Simulation summary

formula  case  theory  remark  result
CuCl2(001)  ligand transfer Cl* + Zn(C2H5)2 → C2H5* + ZnCl(C2H5), which hands C2H5 to a top Cu atom (originally bonded to 4 Cl), 1.67 nm² cell  r2SCAN+rVV10  a lower magnetic state may exist  C-Cu separation at the saddle point (bond formed in the reaction) 2.40 Å; Zn-Cl separation at the saddle point (bond formed in the reaction) 2.42 Å; interatomic Zn-C distance in the activated complex (bond cleaved by the reaction) 2.14 Å; Cl-Cu interatomic distance at the saddle point, shorter of two bonds the reaction breaks 2.25 Å; Cl–Cu distance at the saddle point, longer of two bonds broken by the reaction 2.40 Å; lower bound on the imaginary frequency of the first-order saddle point 52 cm-1
Si(001) with a nitrided SiO₂ layer  Si dangling bond (backed by three Si, a model of the Pb1 centre) near the interface, 0.6 Å deep in Si, measured from interface 2  TASK  one site in one model; the same calculation in HSE06 failed its lab check  effective correlation energy U (negative for negative-U behavior), charge state 0 1.12 eV